DFT results

Q: What does RPBE//r²SCAN+rVV10 give for the etch step (*O)3SiF + COF2(g) → (*O)2SiF2 + *OCOF (COF2 breaking the Si-O back bond) on amorphous SiO2 slab carrying 4.1 F atoms per nm² of surface (attack on the 1.64 Å bond of the Si with pre-reaction bonds to F (1.56 Å) and O (1.61, 1.62, 1.64 Å), in a cell of 1.45 nm²) (remark: not checked against measurements; one patch of a glass that a learned potential made; one site of one small amorphous model; the surface is metastable, as it has a lower form)?
A: The E_ads of the reactant (negative if bound) is 0.42 eV and the reaction energy ΔE_r (product relative to isolated reactants) is -1.19 eV.